DFT results

Zr4AgZn (P4/mmm), (110) surface, 9.2 Å film | HSE06 | mean density of states in a window of roughly ±0.2 eV centred on E_F 0.794 states/eV per atom
Fe-Pt-Cu compound FePtCu (Imm2, orthorhombic) | HISS | mean density of states in a window of roughly ±0.2 eV centred on E_F 0.269 states/eV per atom | DOS spin polarization near E_F -22.10 % | largest local spin magnetic moment μ_spin 3.481 Bohr magnetons
Y3NiCu2Al3 (P-62m) | HSE06 | mean density of states in a window of roughly ±0.2 eV centred on E_F 0.571 states/eV per atom
La-Fe-Sn compound LaFeSn3 (I4mm, tetragonal) | LDA | mean density of states in a window of roughly ±0.2 eV centred on E_F 0.532 states/eV per atom
Ca-Pd-Bi compound Ca6PdBi2 (P-62m, hexagonal), (10-10) facet, film thickness 21.7 Å | r²SCAN+SOC | mean density of states in a window of roughly ±0.2 eV centred on E_F 0.593 states/eV per atom
Ni4Au2Sn7 (C2/m), (100) surface, 13.2 Å film | WC | mean density of states in a window of roughly ±0.2 eV centred on E_F 0.465 states/eV per atom
Ba-Mg-Sn compound BaMg2Sn2 (P4/nmm, tetragonal), (100) facet, film thickness 4.9 Å | HSE06 (remark: doubtful) | mean density of states in a window of roughly ±0.2 eV centred on E_F 0.352 states/eV per atom
Sr-Ca-Rh compound SrCa3Rh (P-1, triclinic), (001) facet, film thickness 14.1 Å | HSE06 | mean density of states in a window of roughly ±0.2 eV centred on E_F 0.538 states/eV per atom
Ti-V-Cr compound TiV4Cr (C2/m, monoclinic), (010) facet, film thickness 8.3 Å | r²SCAN+rVV10 | mean density of states in a window of roughly ±0.2 eV centred on E_F 1.238 states/eV per atom
Mg-In-Ga compound MgIn2Ga (I-4m2, tetragonal), (110) facet, film thickness 4.4 Å | optB88-vdW (remark: doubtful) | mean density of states in a window of roughly ±0.2 eV centred on E_F 0.488 states/eV per atom
(110) ordered RuGe0.2Si0.8 surface (P4/mmm, tetragonal), film thickness 8.3 Å | HSE06 | mean density of states in a window of roughly ±0.2 eV centred on E_F 0.226 states/eV per atom
La-Ir-In compound LaIrIn4 (Pmma, orthorhombic), (001) facet, film thickness 7.4 Å | SOGGA | mean density of states in a window of roughly ±0.2 eV centred on E_F 0.683 states/eV per atom
ordered WSe0.5Te1.5 (Pm, monoclinic) | HSE06+D3(BJ) | mean density of states in a window of roughly ±0.2 eV centred on E_F 0.118 states/eV per atom
Fe-Pt-Ni compound Fe4Pt4Ni (I4/mmm, tetragonal), (100) facet, film thickness 8.1 Å | HISS (remark: doubtful: the run may have ended in a false, metastable or unconverged electronic or spin state) | mean density of states in a window of roughly ±0.2 eV centred on E_F 0.243 states/eV per atom | DOS spin polarization near E_F 10.53 % | largest local spin magnetic moment μ_spin 3.463 Bohr magnetons
Nb-Mo-Cu compound Nb6Mo5Cu (Immm, orthorhombic), (001) facet, film thickness 13.5 Å | r2SCAN | mean density of states in a window of roughly ±0.2 eV centred on E_F 0.836 states/eV per atom
TiAu2Al, (110) film, about 9 Å thick, with Tl for the outermost Al | LDA | mean density of states in a window of roughly ±0.2 eV centred on E_F 0.720 states/eV per atom
NiAgCu2Al6 (P3m1) | HSE06 | mean density of states in a window of roughly ±0.2 eV centred on E_F 0.220 states/eV per atom
Sc-Al compound Sc5Al3 (I4/mmm, tetragonal), (100) facet, film thickness 10.9 Å | PBEsol | mean density of states in a window of roughly ±0.2 eV centred on E_F 1.288 states/eV per atom
Mg3Ga (Pm-3m) | HSE06 | mean density of states in a window of roughly ±0.2 eV centred on E_F 0.340 states/eV per atom | average electron speed at the Fermi level 11.38 10⁵ m/s
Ta-Co compound Ta5Co (C2/m, monoclinic), (100) facet, film thickness 9.6 Å | r2SCAN (remark: doubtful: the cells may be in different spin or electronic states, so their differences needn't come from the stated change) | mean density of states in a window of roughly ±0.2 eV centred on E_F 0.836 states/eV per atom
Hf-Co-Zn compound Hf2Co2Zn, thin (010)-oriented layer, ~10 Å thick, indexed on the ordered crystal's axes, outermost Co replaced by Cu | PBEsol | mean density of states in a window of roughly ±0.2 eV centred on E_F 0.909 states/eV per atom
Mn-Fe-Co compound Mn3Fe2Co (Cmm2, orthorhombic) | HSE12 (remark: doubtful: the run may have ended in a false, metastable or unconverged electronic or spin state) | mean density of states in a window of roughly ±0.2 eV centred on E_F 0.364 states/eV per atom | DOS spin polarization near E_F -35.32 % | largest local spin magnetic moment μ_spin 3.660 Bohr magnetons
Ta4AuSiC2 (P-6m2, hexagonal) | HSE06 | mean density of states in a window of roughly ±0.2 eV centred on E_F 0.310 states/eV per atom
Y3Rh2PdIn3 (P-62m), (10-10) surface, 12.9 Å film | PBEsol | mean density of states in a window of roughly ±0.2 eV centred on E_F 0.709 states/eV per atom
Co-Pd-Ni compound Co3PdNi (R3m, rhombohedral), (11-20) facet, film thickness 6.4 Å | HSE06 (remark: doubtful: the run may have ended in a false, metastable or unconverged electronic or spin state) | mean density of states in a window of roughly ±0.2 eV centred on E_F 0.168 states/eV per atom | DOS spin polarization near E_F 37.38 % | largest local spin magnetic moment μ_spin 2.224 Bohr magnetons
(100) Cs2TcBr4I2 surface (I4/mmm, tetragonal), film thickness 7.8 Å | rev-vdW-DF2 | mean density of states in a window of roughly ±0.2 eV centred on E_F 1.584 states/eV per atom
Pd-Ni-Sn compound PdNi2Sn4 (C2/m, monoclinic), (001) facet, film thickness 15.2 Å | r²SCAN+rVV10 | mean density of states in a window of roughly ±0.2 eV centred on E_F 0.532 states/eV per atom
YScSb2 (yttrium scandium antimonide) (Pmmn, orthorhombic) | MGGAC | mean density of states in a window of roughly ±0.2 eV centred on E_F 0.095 states/eV per atom
Mg-Ti-Rh compound Mg3TiRh4 (R-3m, rhombohedral), (10-10) facet, film thickness 3.8 Å | r2SCAN (remark: doubtful) | mean density of states in a window of roughly ±0.2 eV centred on E_F 0.622 states/eV per atom
Cr-Co compound CrCo5 (Cm, monoclinic), (010) facet, film thickness 4.9 Å | vdW-DF2 | mean density of states in a window of roughly ±0.2 eV centred on E_F 1.395 states/eV per atom | DOS spin polarization near E_F -36.49 % | largest local spin magnetic moment μ_spin 1.648 Bohr magnetons
Co-Ag-Cu compound Co2AgCu (R-3m, rhombohedral), (11-20) facet, film thickness 7.7 Å | r2SCAN | mean density of states in a window of roughly ±0.2 eV centred on E_F 0.575 states/eV per atom | DOS spin polarization near E_F -46.36 % | largest local spin magnetic moment μ_spin 2.077 Bohr magnetons
Hf-Nb-Sn compound HfNb2Sn (P21/m, monoclinic), (100) facet, film thickness 12.7 Å | HSE06 | mean density of states in a window of roughly ±0.2 eV centred on E_F 0.670 states/eV per atom